When the mean line of the regular Zr atoms inside the orthorhombic Hf0.5Zr0.5O2 in a stack of Hf0.5Zr0.5O2 (orthorhombic, (100) orientation) on Al2O3 (amorphous) is calculated with PBEsol ΔSCF on HSE06 geometries (remark: one small model of the interface; the alloy is an ordered stand-in), the difference of the Zr 3d binding energy from that of gaseous ZrF4 (the solid's counted from the valence band maximum of orthorhombic Hf0.5Zr0.5O2, and the gas's from the vacuum level) is -10.84 eV.